{"formula": "hexagonal LaH2F", "sg": "P6/mmm", "xc": "DFT (PBEsol)", "single-crystal elastic constant C33 [GPa]": 241.2, "single-crystal elastic constant C44 [GPa]": 3.87}